DFT results

## amorphous InGaZnO4, O atom (bonded to 1 In, 1 Ga and 1 Zn; 2.44 Å from the defect) at an O vacancy holding two H (charge 0; as two H on metals; the missing O was bonded to 1 In, 1 Ga and 1 Zn; nearest metals Ga at 1.9 Å, Zn at 2.3 Å, In at 2.5 Å, Ga at 2.8 Å and Ga at 3.1 Å)
r2SCAN results
remark: such values missed their lab check; a learned potential made the glass; includes a lasting rearrangement of the glass
NQCC C_Q for ¹⁷O: 4.93 MHz
quadrupolar asymmetry parameter η$_Q$: 0.45